Simulation summary

Within r2SCAN, Na4P2S6 [C2/m, no. 12] is found to have a highest polar LO phonon frequency of 611 1/cm.
Ca4SiN4 [P21/c] was studied in r2SCAN, where its highest polar LO phonon frequency equals 808 1/cm.
tolbachite (CuCl2) [C2/m] was studied in r2SCAN+rVV10 and HSE06, where its highest polar LO phonon frequency equals 327 1/cm.
cuspidine (Ca4Si2O7F2) was studied in r2SCAN, where its highest polar LO phonon frequency equals 1075 1/cm.
Y2ZnS4 [Pnma] was studied in r2SCAN, where its highest polar LO phonon frequency equals 377 1/cm.
SrBiO(AsO4) [P-1, no. 2] was studied in r2SCAN, where its highest polar LO phonon frequency equals 875 1/cm.
weberite Ca2Sb2O7 was studied in r2SCAN, where its highest polar LO phonon frequency equals 809 1/cm.
Within r2SCAN and r2SCAN+rVV10, Sr3TaAs3O [Pnma, no. 62] is found to have a highest polar LO phonon frequency of 694 1/cm.
Cs3NpO4(OH)2·3H2O [C2/c, no. 15] was studied in r2SCAN, where its highest polar LO phonon frequency equals 3715 1/cm.
AgGaP2Se6 [P-31c, no. 163] was studied in r2SCAN and r2SCAN+rVV10, where its highest polar LO phonon frequency equals 441 1/cm.
Y2O2(CN2) [P-3m1] was studied in r2SCAN, where its highest polar LO phonon frequency equals 2229 1/cm.
FeCr(PO4)2 [P21/m, no. 11] was studied in r2SCAN+U and HSE06, where its highest polar LO phonon frequency equals 1252 1/cm.
chalcopyrite AgGaSe2 was studied in r2SCAN and r2SCAN+rVV10, where its highest polar LO phonon frequency equals 268 1/cm.
Within r2SCAN, Si5O(PO4)6 [R-3, no. 148] is found to have a highest polar LO phonon frequency of 1320 1/cm.
Within r2SCAN, monoclinic Y4Al2O9 is found to have a highest polar LO phonon frequency of 916 1/cm.
CdAu2F8 [P4/mcc, no. 124] was studied in r2SCAN, where its highest polar LO phonon frequency equals 632 1/cm.
Ba5Tm8Zn4O21 [I4/m, no. 87] was studied in r2SCAN, where its highest polar LO phonon frequency equals 613 1/cm.
Within r2SCAN, Mg(NO3)2 [Pa-3] is found to have a highest polar LO phonon frequency of 1511 1/cm.
GaOF [P41212, no. 92] was studied in r2SCAN, where its highest polar LO phonon frequency equals 818 1/cm.
MnGaO3 [Cmcm, no. 63] was studied in r2SCAN+U and HSE06, where its highest polar LO phonon frequency equals 759 1/cm.
ZnIn2Se2S2 [C2] was studied in r2SCAN and r2SCAN+rVV10, where its highest polar LO phonon frequency equals 333 1/cm.
Within r2SCAN and r2SCAN+rVV10, Ba2GaSbS5 [Pnma, no. 62] is found to have a highest polar LO phonon frequency of 398 1/cm.
MgInTiS4 [Imma] was studied in r2SCAN+U and HSE06, where its highest polar LO phonon frequency equals 406 1/cm.
KNaEuNbO5 [P4/nmm] was studied in r2SCAN and HSE06, where its highest polar LO phonon frequency equals 849 1/cm.
Within r2SCAN, GeF3 [R-3, no. 148] is found to have a highest polar LO phonon frequency of 654 1/cm.
Mg2HgZnS4 [I-42m, no. 121] was studied in r2SCAN, where its highest polar LO phonon frequency equals 398 1/cm.
ilmenite NaSbO3 was studied in r2SCAN, where its highest polar LO phonon frequency equals 693 1/cm.
Within r2SCAN, In2O3 [Pbca] is found to have a highest polar LO phonon frequency of 614 1/cm.
Ca(HF2)2 [Fddd] was studied in r2SCAN, where its highest polar LO phonon frequency equals 2002 1/cm.
PtSeS [C2/m, no. 12] was studied in r2SCAN and r2SCAN+rVV10, where its highest polar LO phonon frequency equals 336 1/cm.
Ba2OI2 [Ibam, no. 72] was studied in r2SCAN and r2SCAN+rVV10, where its highest polar LO phonon frequency equals 383 1/cm.
MnTaMoO6 [P42nm, no. 102] was studied in r2SCAN+U and HSE06, where its highest polar LO phonon frequency equals 843 1/cm.